DFT results

At the PBEsol level, a neutral Se vacancy (VSe) in hexagonal ScSe in P6_3/mmc (Sc-rich environment, 36 atoms per supercell) shows a ΔEf of 1.09 eV.

According to MS-PBEl, a Pb-on-Ag substitution (PbAg) (11-fold site) in monoclinic Cu2Ag3La2 in C2/m (1-in-12 replacement) (remark: doubtful: it includes the strain energy of another functional's geometry) has a substitution energy E_sub of -0.20 eV.

At the MVS level, monoclinic Zn2HgCdMg2Te6 in C2 shows an effective mass of electrons of 0.20 m₀.

According to HSEsol, monoclinic HfCl4 in P2/c has a calculated E_gap of 5.15 eV.

According to HSE12s, a neutral Sr vacancy (11-fold site) in Sr6RhGa2 in P31m (27-atom cell) has a density of states within about 0.4 eV of the Fermi energy of 0.598 states/eV per atom.

According to BEEF-vdW, orthorhombic Au3Pd13 in Amm2 has a density of states within about 0.4 eV of the Fermi energy of 1.535 states/eV per atom.

According to PBEsol, a (001) slab of monoclinic SnZrO4 in C2/c (thickness t = 7.6 Å) has a surface energy per unit area of 1.13 J/m^2.

At the PBEsol level, a (110) slab of monoclinic Zr2Hf3N4 in C2/m (thickness t = 9.0 Å) shows an E_vac − EF of 3.56 eV.

According to PBEsol, tetragonal Pt9Ti2Zr in P4/mmm (remark: doubtful: the average over energy may be far from the value at the Fermi level itself, and can even change the other way) has a density of states within about 0.4 eV of the Fermi energy of 0.563 states/eV per atom.

At the PBEsol level, tetragonal BaSb2 in I4_1/amd shows a unit-cell parameter a of 6.420 angstrom, a lattice parameter c of 9.214 angstrom, a volumetric mass density of 6.661 g/cm3, a mean nearest-neighbor separation of 3.397 angstrom and an average nearest-neighbor distance around Sb (CN = 6) of 3.226 angstrom.

At the HSE06 level, a (100) slab of orthorhombic Sn2Pb3SeTe4 in Imm2 (thickness t = 8.9 Å) shows an electron affinity χ of 3.73 eV.

According to PBEsol, orthorhombic ZnAg2F5 in Cmcm has a lowest zone-center optical phonon frequency (negative if imaginary) of 26.14 cm^-1.

According to SOGGA, a (100) slab of tetragonal FeIrCaGe2 in I-4m2 (thickness t = 8.1 Å) has an E_vac − EF of 4.03 eV.

According to r²SCAN, a (110) slab of tetragonal In2Mg4N in I4_1/amd (thickness t = 7.7 Å) has a surface energy per unit area of 1.03 J/m^2.

According to HISS, a (010) slab of orthorhombic Ba3Ge4 in Immm (thickness t = 12.4 Å) has a density of states within about 0.2 eV of the Fermi energy of 0.350 states/eV per atom.

According to WC, the (001) surface of ZrF4 in P21/c (11.5 Å film) has an ionization potential (IP) of 9.64 eV.

According to r²SCAN, the (11-20) surface of Li2TiN2 in P-3m1 (9.1 Å film) has a surface energy per unit area of 1.57 J/m^2.

According to r²SCAN, a (11-20) slab of rhombohedral ZnCu2RuY4 in R-3m (thickness t = 12.2 Å) has a surface energy per unit area of 1.18 J/m^2.

According to MS-B86bl, monoclinic Sb2OSSe in C2/m (remark: doubtful: it includes the strain energy of another functional's geometry) has a formation energy of -0.50 eV atom⁻¹.

At the PBEsol level, monoclinic Zr4GeP2 in P2_1/m shows a density of states within about 0.4 eV of the Fermi energy of 0.490 states/eV per atom.

According to revTPSS, hexagonal Al3AgCuSc in P6_3/mmc has a calculated E_gap of 0.00 eV.

At the rev-vdW-DF2 level, a (0001) slab of trigonal SnAu2In2 in P-3m1 (thickness t = 12.8 Å) (remark: doubtful) shows an E_vac − EF of 4.18 eV.

According to r²SCAN+rVV10, a neutral Mg vacancy (VMg) (next to 8 Mg and 4 Sc) in tetragonal Sc4Mg5 in I4/mmm (supercell of 27 atoms) (remark: doubtful: the average over energy may be far from the value at the Fermi level itself, and can even change the other way) has a density of states within about 0.4 eV of the Fermi energy of 0.885 states/eV per atom.

According to PBEsol, a (11-20) slab of hexagonal Zr4C2SbS in P-6m2 (thickness t = 5.1 Å) has a surface energy per unit area of 2.15 J/m^2.

According to r²SCAN+SOC, a (110) slab of tetragonal Hf3P in I-4 (thickness t = 15.0 Å) has a density of states within about 0.2 eV of the Fermi energy of 0.709 states/eV per atom.

At the r²SCAN+D3(BJ) level, a free-standing 2D crystal of monoclinic HfScTe4 in P2/m (1-layer-thick film) shows an energy of cleavage of 0.40 J/m^2.

According to PBEsol, Nb substituting for Ti in TiRhZn in P-3m1 (1 in 12) has a density of states within about 0.4 eV of the Fermi energy of 0.590 states/eV per atom.

At the HSE06 level, neutral Sb on the In site (SbIn) (site 5 of 5) in monoclinic Ga2In5As3Sb4 in Cm (supercell of 42 atoms) (remark: doubtful) shows a net magnetic moment of the simulation cell (spin only) of 0.000 μ_B.

At the HSE06 level, the (010) surface of EuCl2 in Pnma (8.8 Å film) shows a magnetic moment per atom of 2.33 μB per atom.

According to r²SCAN, a neutral S vacancy in V4C2PS in P-6m2 (32-atom cell) has a density of states within about 0.4 eV of the Fermi energy of 0.549 states/eV per atom.

According to DD-r²SCANH, a Br-on-Cl substitution (BrCl) in rhombohedral KClF2 in R-3m (1-in-8 replacement) has a calculated widest DOS gap near the Fermi level EF of 8.133 eV and a calculated gap between the highest occupied and lowest unoccupied levels of 8.133 eV.

According to HSE06, Si substituting for B (site 2 of 2) in InB4Sb5 in Cm (1 in 12) has a density of states within about 0.4 eV of the Fermi energy of 0.147 states/eV per atom.